Calculated properties

hybrid DFT (HSE06) run on ferroelectric orthorhombic hafnium dioxide, Y-Y pair (YHf–YHf), charge -1, spin 1/2, about C1 symmetry, nucleus: Hf with 7 O at 2.05 to 2.21 Å, 2.12 Å from the atom with the most spin (remark: this charge is never the stable one; the electron may be partly the host's own; the isotropic part lacks core polarization) finished: isotropic ¹⁷⁷Hf hyperfine coupling a = -18.7 MHz, axial ¹⁷⁷Hf hyperfine coupling b (A∥ = a + 2b) = -0.67 MHz